Simulation summary

Crystal; Case; Theory; Remark; Result
an isolated pair of neutral Hf and Bi atoms; lowest electronic state found, relative to the separate atoms; scalar-relativistic ωB97M-V; "not checked against measurements; lacks spin-orbit coupling, which matters here"; "interaction energy ΔE_int at 2 Å 3.764 eV; interaction energy ΔE_int at 2.2 Å -0.161 eV; interaction energy ΔE_int at 2.4 Å -1.633 eV"
an isolated pair of neutral F and Sb atoms; lowest electronic state found, relative to the separate atoms; scalar-relativistic ωB97M-V; not checked against measurements; "interaction energy ΔE_int at 0.2 Å 8430.2 eV; interaction energy ΔE_int at 0.25 Å 5189.4 eV; interaction energy ΔE_int at 0.3 Å 3414.2 eV; interaction energy ΔE_int at 0.35 Å 2378.4 eV; interaction energy ΔE_int at 0.4 Å 1713.7 eV; interaction energy ΔE_int at 0.45 Å 1247.2 eV"
an isolated pair of neutral Cr and I atoms; lowest electronic state found, relative to the separate atoms; scalar-relativistic PBE0; not checked against measurements; "interaction energy ΔE_int at 1.3 Å 49.95 eV; interaction energy ΔE_int at 1.4 Å 33.18 eV; interaction energy ΔE_int at 1.5 Å 21.67 eV; interaction energy ΔE_int at 1.6 Å 13.69 eV; interaction energy ΔE_int at 1.8 Å 4.316 eV; interaction energy ΔE_int at 2 Å -0.104 eV"
gallium–technetium neutral-atom pair in isolation; lowest electronic state found, relative to the separate atoms; scalar-relativistic CCSD(T); not checked against measurements; "interaction energy ΔE_int at 0.7 Å 604.7 eV; interaction energy ΔE_int at 0.8 Å 359.8 eV; interaction energy ΔE_int at 0.9 Å 224.1 eV; interaction energy ΔE_int at 1 Å 142.5 eV; interaction energy ΔE_int at 1.1 Å 91.22 eV; interaction energy ΔE_int at 1.2 Å 58.77 eV"
strontium–xenon neutral-atom pair in isolation; lowest electronic state found, relative to the separate atoms; scalar-relativistic LDA; not checked against measurements; "interaction energy ΔE_int at 0.35 Å 8060.4 eV; interaction energy ΔE_int at 0.4 Å 5525.7 eV; interaction energy ΔE_int at 0.45 Å 3941.6 eV; interaction energy ΔE_int at 0.5 Å 2923.3 eV; interaction energy ΔE_int at 0.6 Å 1704.9 eV; interaction energy ΔE_int at 0.7 Å 1014.2 eV"
argon–chromium neutral-atom pair in isolation; lowest electronic state found, relative to the separate atoms; scalar-relativistic r2SCAN; not checked against measurements; "interaction energy ΔE_int at 1.8 Å 3.758 eV; interaction energy ΔE_int at 2 Å 1.739 eV; interaction energy ΔE_int at 2.2 Å 0.837 eV; interaction energy ΔE_int at 2.4 Å 0.424 eV; interaction energy ΔE_int at 2.6 Å 0.224 eV; interaction energy ΔE_int at 2.8 Å 0.120 eV"
potassium–calcium neutral-atom pair in isolation; lowest electronic state found, relative to the separate atoms; scalar-relativistic Hartree-Fock; not checked against measurements; "interaction energy ΔE_int at 1.8 Å 9.770 eV; interaction energy ΔE_int at 2 Å 6.148 eV; interaction energy ΔE_int at 2.2 Å 4.038 eV; interaction energy ΔE_int at 2.4 Å 2.817 eV; interaction energy ΔE_int at 2.6 Å 2.038 eV; interaction energy ΔE_int at 2.8 Å 1.498 eV"
an isolated pair of neutral Ni and Lu atoms; lowest electronic state found, relative to the separate atoms; scalar-relativistic r2SCAN; not checked against measurements; "interaction energy ΔE_int at 0.7 Å 685.7 eV; interaction energy ΔE_int at 0.8 Å 378.1 eV; interaction energy ΔE_int at 0.9 Å 215.9 eV; interaction energy ΔE_int at 1 Å 126.6 eV; interaction energy ΔE_int at 1.1 Å 74.88 eV; interaction energy ΔE_int at 1.2 Å 43.81 eV"
aluminum–technetium neutral-atom pair in isolation; lowest electronic state found, relative to the separate atoms; scalar-relativistic Hartree-Fock; not checked against measurements; "interaction energy ΔE_int at 0.2 Å 10273.4 eV; interaction energy ΔE_int at 0.25 Å 6300.5 eV; interaction energy ΔE_int at 0.3 Å 4115.1 eV; interaction energy ΔE_int at 0.35 Å 2845.2 eV; interaction energy ΔE_int at 0.4 Å 2052.5 eV; interaction energy ΔE_int at 0.45 Å 1491.8 eV"
sulfur–cadmium neutral-atom pair in isolation; lowest electronic state found, relative to the separate atoms; scalar-relativistic r2SCAN; not checked against measurements; "interaction energy ΔE_int at 0.25 Å 8194.2 eV; interaction energy ΔE_int at 0.3 Å 5459.9 eV; interaction energy ΔE_int at 0.35 Å 3778.3 eV; interaction energy ΔE_int at 0.4 Å 2644.7 eV; interaction energy ΔE_int at 0.45 Å 1902.1 eV; interaction energy ΔE_int at 0.5 Å 1405.2 eV"
nitrogen–silicon neutral-atom pair in isolation; lowest electronic state found, relative to the separate atoms; scalar-relativistic LDA; not checked against measurements; "interaction energy ΔE_int at 0.4 Å 501.9 eV; interaction energy ΔE_int at 0.45 Å 361.8 eV; interaction energy ΔE_int at 0.5 Å 266.9 eV; interaction energy ΔE_int at 0.6 Å 155.0 eV; interaction energy ΔE_int at 0.7 Å 96.78 eV; interaction energy ΔE_int at 0.8 Å 62.17 eV"
cadmium–bismuth neutral-atom pair in isolation; lowest electronic state found, relative to the separate atoms; scalar-relativistic ωB97M-V; "not checked against measurements; lacks spin-orbit coupling, which matters here"; "interaction energy ΔE_int at 2 Å 5.091 eV; interaction energy ΔE_int at 2.2 Å 2.073 eV; interaction energy ΔE_int at 2.4 Å 0.808 eV; interaction energy ΔE_int at 2.6 Å 0.209 eV; interaction energy ΔE_int at 2.8 Å -0.083 eV"
niobium–indium neutral-atom pair in isolation; lowest electronic state found, relative to the separate atoms; scalar-relativistic PBE0; not checked against measurements; "interaction energy ΔE_int at 0.35 Å 8045.6 eV; interaction energy ΔE_int at 0.4 Å 5529.4 eV; interaction energy ΔE_int at 0.45 Å 3932.6 eV; interaction energy ΔE_int at 0.5 Å 2898.1 eV; interaction energy ΔE_int at 0.6 Å 1671.0 eV; interaction energy ΔE_int at 0.7 Å 986.3 eV"
an isolated pair of neutral Kr and Cd atoms; lowest electronic state found, relative to the separate atoms; scalar-relativistic MP2; not checked against measurements; "interaction energy ΔE_int at 1.6 Å 19.50 eV; interaction energy ΔE_int at 1.8 Å 9.784 eV; interaction energy ΔE_int at 2 Å 5.111 eV; interaction energy ΔE_int at 2.2 Å 2.770 eV; interaction energy ΔE_int at 2.4 Å 1.535 eV; interaction energy ΔE_int at 2.6 Å 0.852 eV"
neutral Ar atom interacting with a second neutral Ar atom in vacuum; lowest electronic state found, relative to the separate atoms; scalar-relativistic CCSD(T); the same calculation in r2SCAN missed its lab check on noble gases' repulsion below 80 eV; "interaction energy ΔE_int at 0.5 Å 783.2 eV; interaction energy ΔE_int at 0.6 Å 484.4 eV; interaction energy ΔE_int at 0.7 Å 323.0 eV; interaction energy ΔE_int at 0.8 Å 216.7 eV; interaction energy ΔE_int at 0.9 Å 143.8 eV; interaction energy ΔE_int at 1.1 Å 65.27 eV"
sodium–magnesium neutral-atom pair in isolation; lowest electronic state found, relative to the separate atoms; scalar-relativistic r2SCAN; not checked against measurements; "interaction energy ΔE_int at 0.35 Å 906.5 eV; interaction energy ΔE_int at 0.4 Å 645.2 eV; interaction energy ΔE_int at 0.45 Å 475.5 eV; interaction energy ΔE_int at 0.5 Å 362.9 eV; interaction energy ΔE_int at 0.6 Å 234.2 eV; interaction energy ΔE_int at 0.7 Å 155.8 eV"
tellurium–rhenium neutral-atom pair in isolation; lowest electronic state found, relative to the separate atoms; scalar-relativistic CCSD(T); "not checked against measurements; lacks spin-orbit coupling, which matters here"; "interaction energy ΔE_int at 1.1 Å 200.1 eV; interaction energy ΔE_int at 1.2 Å 131.0 eV; interaction energy ΔE_int at 1.3 Å 86.38 eV; interaction energy ΔE_int at 1.4 Å 56.82 eV; interaction energy ΔE_int at 1.5 Å 36.82 eV; interaction energy ΔE_int at 1.6 Å 22.94 eV"
an isolated pair of neutral S and Sb atoms; lowest electronic state found, relative to the separate atoms; scalar-relativistic PBE0; not checked against measurements; "interaction energy ΔE_int at 0.25 Å 8594.3 eV; interaction energy ΔE_int at 0.3 Å 5740.3 eV; interaction energy ΔE_int at 0.35 Å 3937.8 eV; interaction energy ΔE_int at 0.4 Å 2763.4 eV; interaction energy ΔE_int at 0.45 Å 2001.3 eV; interaction energy ΔE_int at 0.5 Å 1492.3 eV"
neutral Rb atom interacting with a second neutral Rb atom in vacuum; lowest electronic state found, relative to the separate atoms; scalar-relativistic MP2; not checked against measurements; "interaction energy ΔE_int at 2.2 Å 4.278 eV; interaction energy ΔE_int at 2.4 Å 2.306 eV; interaction energy ΔE_int at 2.6 Å 1.245 eV; interaction energy ΔE_int at 2.8 Å 0.648 eV; interaction energy ΔE_int at 3 Å 0.283 eV; interaction energy ΔE_int at 3.25 Å -0.006 eV"
helium–iron neutral-atom pair in isolation; lowest electronic state found, relative to the separate atoms; scalar-relativistic MP2; not checked against measurements; "interaction energy ΔE_int at 0.25 Å 754.1 eV; interaction energy ΔE_int at 0.3 Å 491.6 eV; interaction energy ΔE_int at 0.35 Å 331.0 eV; interaction energy ΔE_int at 0.4 Å 229.7 eV; interaction energy ΔE_int at 0.45 Å 164.1 eV; interaction energy ΔE_int at 0.5 Å 120.4 eV"
helium–lead neutral-atom pair in isolation; lowest electronic state found, relative to the separate atoms; scalar-relativistic MP2; "not checked against measurements; lacks spin-orbit coupling, which matters here"; "interaction energy ΔE_int at 0.6 Å 169.2 eV; interaction energy ΔE_int at 0.7 Å 104.3 eV; interaction energy ΔE_int at 0.8 Å 66.42 eV; interaction energy ΔE_int at 0.9 Å 42.92 eV; interaction energy ΔE_int at 1 Å 27.95 eV; interaction energy ΔE_int at 1.1 Å 18.34 eV"
chlorine–iron neutral-atom pair in isolation; lowest electronic state found, relative to the separate atoms; scalar-relativistic Hartree-Fock; not checked against measurements; "interaction energy ΔE_int at 0.5 Å 867.5 eV; interaction energy ΔE_int at 0.6 Å 505.1 eV; interaction energy ΔE_int at 0.7 Å 290.5 eV; interaction energy ΔE_int at 0.8 Å 168.1 eV; interaction energy ΔE_int at 0.9 Å 103.6 eV; interaction energy ΔE_int at 1 Å 67.62 eV"
lithium–molybdenum neutral-atom pair in isolation; lowest electronic state found, relative to the separate atoms; scalar-relativistic PBE0; not checked against measurements; "interaction energy ΔE_int at 0.8 Å 66.74 eV; interaction energy ΔE_int at 0.9 Å 42.61 eV; interaction energy ΔE_int at 1 Å 27.38 eV; interaction energy ΔE_int at 1.1 Å 17.86 eV; interaction energy ΔE_int at 1.2 Å 11.93 eV; interaction energy ΔE_int at 1.3 Å 8.281 eV"
titanium–silver neutral-atom pair in isolation; lowest electronic state found, relative to the separate atoms; scalar-relativistic Hartree-Fock; not checked against measurements; "interaction energy ΔE_int at 1.2 Å 56.25 eV; interaction energy ΔE_int at 1.3 Å 37.93 eV; interaction energy ΔE_int at 1.4 Å 25.77 eV; interaction energy ΔE_int at 1.5 Å 17.82 eV; interaction energy ΔE_int at 1.6 Å 12.58 eV; interaction energy ΔE_int at 1.8 Å 6.093 eV"